W self-diffusion along the Σ7 (321)[-111] symmetric tilt grain boundary in bcc W by RPBE (remark: the same calculation in r2SCAN missed its lab check) => activation energy including any defect formation (along [-111]) 2.84 eV, activation energy including any defect formation (along [1-45]) 3.67 eV, activation energy in the easiest direction minus the bulk's -2.04 eV
O diffusion along the symmetric tilt grain boundary of hcp Ru with boundary plane (11-21) and tilt axis [1-100] by r2SCAN (remark: this method missed its lab check) => activation energy including any defect formation (along [1-100]) 0.97 eV, activation energy including any defect formation (along [11-2-6]) 0.97 eV, activation energy in the easiest direction minus the bulk's -0.16 eV, activation energy in the easiest direction minus the bulk's, plus the segregation energy -0.77 eV
Ge GB diffusion in fcc Al (along the Σ7 (321)[-111] symmetric tilt GB) by r2SCAN (remark: this method missed its lab check) => activation energy including any defect formation (along [-111]) 0.86 eV, activation energy including any defect formation (along [1-45]) 0.86 eV, activation energy in the easiest direction minus the bulk's -0.50 eV, activation energy in the easiest direction minus the bulk's, plus the segregation energy -0.90 eV
P grain boundary diffusion along the Σ9 (221)[1-10] symmetric tilt boundary in fcc Cu by RPBE (remark: the same calculation in r2SCAN missed its lab check) => activation energy including any defect formation (along [1-10]) 0.69 eV, activation energy including any defect formation (along [11-4]) 1.20 eV, activation energy in the easiest direction minus the bulk's -0.60 eV, activation energy in the easiest direction minus the bulk's, plus the segregation energy -1.11 eV
diffusion of H along the fcc Ag Σ5 (310)[001] symmetric tilt GB by r2SCAN (remark: this method missed its lab check) => activation energy including any defect formation (along [001]) 0.09 eV, activation energy including any defect formation (along [1-30]) 0.17 eV, activation energy in the easiest direction minus the bulk's -0.09 eV, activation energy in the easiest direction minus the bulk's, plus the segregation energy -0.30 eV
O diffusion along the coincidence interface of Cu(111) with Ta-terminated WC-type TaN(0001), coincidence-site match of 4:3 surface cells, θ = 30°, TaN strain -0.6%, -0.6% by PBEsol (remark: the same calculation in r2SCAN missed its lab check; an idealized interface) => activation energy including any defect formation (along [-101]) 1.57 eV, activation energy including any defect formation (along [1-21]) 1.57 eV, activation energy in the easiest direction minus the bulk's 0.99 eV, activation energy in the easiest direction minus the bulk's, plus the segregation energy -1.75 eV
diffusion of Au atoms along a Σ9 (221)/[1-10] symmetric tilt grain boundary in FCC Au by r2SCAN (remark: this method missed its lab check) => activation energy including any defect formation (along [1-10]) 0.67 eV, activation energy including any defect formation (along [11-4]) 0.77 eV, activation energy in the easiest direction minus the bulk's -0.27 eV
O diffusion along the coincidence interface of Rh(111) with Ta-terminated WC-type TaN(0001), coincidence-site match of 16:13 surface cells, θ = 13.9°, TaN strain 1.5%, 1.5% by RPBE (remark: the same calculation in r2SCAN missed its lab check; an idealized interface) => activation energy including any defect formation (along [-101]) 2.31 eV, activation energy including any defect formation (along [1-21]) 2.31 eV, activation energy in the easiest direction minus the bulk's 0.98 eV, activation energy in the easiest direction minus the bulk's, plus the segregation energy -2.57 eV
grain boundary diffusion of N in bcc Mo along the Σ3(112)[1-10] symmetric tilt boundary by RPBE (remark: the same calculation in r2SCAN missed its lab check) => activation energy including any defect formation (along [1-10]) 1.49 eV, activation energy including any defect formation (along [11-1]) 1.61 eV, activation energy in the easiest direction minus the bulk's 0.80 eV, activation energy in the easiest direction minus the bulk's, plus the segregation energy -0.54 eV
Cu self-diffusion along the coherent interface of Cu(111) with two sheets of h-BN, coincidence-site match of 1:1 surface cells, θ = 0°, BN strain 0.7%, 0.7% by rev-vdW-DF2 (remark: the same calculation in r2SCAN missed its lab check; an idealized interface) => activation energy including any defect formation (along [-101]) 1.32 eV, activation energy including any defect formation (along [1-21]) 1.32 eV, activation energy in the easiest direction minus the bulk's -0.52 eV
Cu self-diffusion along the coincidence interface of Cu(111) with O-terminated α-quartz SiO2(0001), coincidence-site match of 4:1 surface cells, θ = 0°, SiO2 strain 2.8%, 2.8% by r2SCAN (remark: this method missed its lab check; an idealized interface; may depend on the cell's width) => activation energy including any defect formation (along [-101]) 0.97 eV, activation energy including any defect formation (along [1-21]) 0.97 eV, activation energy in the easiest direction minus the bulk's -0.99 eV
diffusion of O along the fcc Rh Σ5 (310)[001] symmetric tilt GB by RPBE (remark: the same calculation in r2SCAN missed its lab check) => activation energy including any defect formation (along [001]) 0.62 eV, activation energy including any defect formation (along [1-30]) 0.61 eV, activation energy in the easiest direction minus the bulk's -0.72 eV, activation energy in the easiest direction minus the bulk's, plus the segregation energy -1.99 eV